First-principles data

Sn migration by the vacancy mechanism in NiAl (Pm-3m) (on Al's site, paired with a vacancy of Al) was studied in r2SCAN (remark: not checked against measurements), where its solute–vacancy binding energy (positive = attractive) equals 0.55 eV.
Within PBEsol on r2SCAN geometries, Sn diffusing by the vacancy mechanism in dititanium nitride (Ti₂N) (P4₂/mnm) (occupying the Ti lattice site, associated with a missing Ti atom) (remark: not checked against measurements; the host rearranges differently round the pair and the lone vacancy) is found to have a solute–vacancy binding energy (positive = attractive) of 1.60 eV.